DFT (PBEsol) gives the (110) In3AuZr4 surface in P4/mmm, tetragonal (4.4 Å film) a surface energy per unit area of 1.5 J/m^2. HISS predicts that the (10-11) surface of YNi6Ge6 in P6/mmm (3.8 Å film) has a workfunction of 4.4 eV. MACE-MPA-0 (machine-learned potential) predicts that the (100) surface of V2Pt3Pd in Cmmm (7.7 Å film) has a surface energy per unit area of 2.0 J/m^2. optB88-vdW gives the (001) Li2O surface in P42/mnm, tetragonal (10.7 Å film) a surface energy per unit area of 1.4 J/m^2. SevenNet-l3i5 (machine-learned potential) predicts that Ni2HfSi2 in I4/mmm, tetragonal has an atomic volume of 14 Å^3/atom. BEEF-vdW predicts that the (11-20) PtSbSe surface in P3m1, trigonal (11.7 Å film) has a density of states N(E) averaged over approximately EF ± 0.2 eV of 0.275 states/eV per atom. r2SCAN meta-GGA predicts that IrNi2V3 in C2/m, monoclinic has an atomic volume of 12 Å^3/atom. PET-OMat-S (machine-learned potential) predicts that MnCoGa in I4mm has a bulk modulus B of 132 GPa. PBEsol+DMFT gives silicon-site lithium in A15 Mo3Si in Pm-3n, cubic (1 in 8) a largest long-lived d-shell local moment in the paramagnetic state of 0.000 μ_B and a maximum short-time (τ = 0) d-shell moment of 1.746 μ_B. r2SCAN meta-GGA gives copper-site cadmium in CuAgSc4 in P4/mmm, tetragonal (1 in 4) (remark: doubtful) a ΔE_sub of 0.0 eV. r2SCAN meta-GGA predicts that tungsten-site lithium in alpha-WO3 in P4/ncc, tetragonal (1 in 8) has a ΔE_sub of 8.8 eV. SevenNet-l3i5 (machine-learned potential) gives the (010) Mo6W3Nb surface in P21/m, monoclinic (8.9 Å film) a surface energy per unit area of 2.8 J/m^2. r2SCAN meta-GGA gives Fe2LaPN in Cmcm, orthorhombic an atomic volume of 13 Å^3/atom. r2SCAN+D3(BJ) gives TiHf3S5Se3 in Cm, monoclinic an a-axis lattice constant of 12.55 Å, a unit cell dimension b of 7.247 Å and a c-axis length of 5.975 Å. DFT (PBEsol) gives a neutral hydrogen vacancy (next to 6 H and 3 Lu) in hexagonal LuH3 (24-atom cell) (remark: doubtful) a computed maximum gap around the Fermi energy of 0.615 eV. DFT (PBEsol) gives a sheet of NbWS3Se (remark: doubtful) a workfunction of 5.9 eV. DFT (PBEsol) predicts that Al2CoFe4 in R-3m, rhombohedral has a transverse acoustic velocity vT in polycrystalline form of 3.664 km s⁻¹ and an elastic Debye temperature θD of 542.8 K. HSE06 hybrid DFT predicts that a neutral calcium antisite on the rhodium site in RhCa2N2 in I4/mmm, tetragonal (25-atom cell) has a density of states N(E) averaged over approximately EF ± 0.4 eV of 0.402 states/eV per atom. DFT (PBEsol) predicts that S substituting for O (6-fold site) in BaLaFeNbO6 in I-4 (1 in 24) has a density of states N(E) averaged over approximately EF ± 0.4 eV of 0.302 states/eV per atom, a spin polarization P close to the Fermi level of -97.83 %, a total magnetization of the cell of 16 μ_B and a maximum spin magnetic moment on a single atom of 3.524 μ_B. r2SCAN-L gives a neutral indium interstitial in ordered InAs0.4Sb0.6 in C2/m, monoclinic (30-atom cell) a density of states N(E) averaged over approximately EF ± 0.4 eV of 0.447 states/eV per atom. r2SCAN+D4 predicts that In2Al4N3P3 in Cm has a density of states N(E) averaged over approximately EF ± 0.4 eV of 0.082 states/eV per atom. HSE06 hybrid DFT gives the (010) CdSrRaSb2 surface in Cmc21, orthorhombic (9.4 Å film) a nearest-neighbor distance averaged over all atoms of 3.111 Å, a slab thickness between the outermost nuclei of 7.218 Å and a minimum interatomic distance of 2.856 Å. PBEsol+DMFT gives the (10-10) NiCo3 surface in P63/mmc, hexagonal (8.5 Å film) a computed E_gap of 0.0 eV. HSE06 hybrid DFT gives NiSn2F6 in P-3, trigonal a computed E_gap of 4.6 eV. rVV10 predicts that a neutral tellurium antisite on the magnesium site in Ga2MgTe4 in R-3m, rhombohedral (28-atom cell, from the pure elements) (remark: doubtful) has a formation energy E_f of 2.6 eV. HSE06 hybrid DFT gives ScNaK2F6 in I4/m, tetragonal a computed smallest direct gap of 9.155 eV. r2SCAN+SOC predicts that a neutral Si vacancy in Cu2SiTe4 in I-42m (35-atom cell) has a density of states N(E) averaged over approximately EF ± 0.4 eV of 0.622 states/eV per atom. r2SCAN meta-GGA predicts that the (110) surface of Ca2Ti2SnO8 in C2/m (5.3 Å film) has a VBM depth below vacuum of 7.3 eV. r2SCAN meta-GGA predicts that a neutral arsenic vacancy (next to 3 Os and 6 Zr) in OsZrAs in P31m, trigonal (27-atom cell) has a density of states N(E) averaged over approximately EF ± 0.4 eV of 0.376 states/eV per atom. HSE06 hybrid DFT predicts that the (001) α-VAgO3 surface (5.3 Å film) has a computed smallest direct gap of 3.414 eV. HSE06+D3 predicts that SnPt3S2Se6 in Pm has an average layer spacing d_avg of 5.733 Å. SevenNet-l3i5 (machine-learned potential) gives Sn3RuY in I4mm, tetragonal (remark: doubtful: it relaxed to a cell whose proportions differ from the given one's by over 8%; without LO-TO splitting) an ω_max(Γ) of 246 1/cm.